Calculated properties

- LaLuAl2O6 [#164]: DFT-r2SCAN CBM effective mass 0.40 mₑ
- CaSnTeO6 [P312]: DFT-HSE06 CBM effective mass 0.41 mₑ